DFT results

Within r2SCAN meta-GGA, plutonium(IV) selenite [P2$_{1}$/c, no. 14] is found to have an electron effective mass m$_{n}$* (density of states) of 12 m_0, an effective density of states in the conduction band at room temperature of 1.1e+21 cm⁻³, an energy separation to the next conduction band of the same spin of 0.00 eV, an energy offset to the CBM of the other spin channel of 1.03 eV, an effective mass (holes) of 8.5 m_0 and a valence band DOS mass of 7.7 m_0.